With HSE06 on r²SCAN geometries, we obtain for an H atom (neighbours Zn at 1.69 Å (which has 3 O), Zn at 1.70 Å (2 O); nearest O at 2.85 and 2.89 Å) at an O vacancy holding two H (charge 0; as two H on metals; the missing O was bonded to 1 Ga and 2 Zn; nearest metals Zn at 1.5 Å, Zn at 2.7 Å, Zn at 2.8 Å, Zn at 3.5 Å and Ga at 3.5 Å) in a-InGaZnO4 (remark: such values missed their lab check, which had only other elements; a learned potential made the glass; the structure isn't a minimum in HSE06; includes a lasting rearrangement of the glass) a quadrupole coupling C_Q of ²H of 0.088 MHz and a field-gradient asymmetry η of 0.01.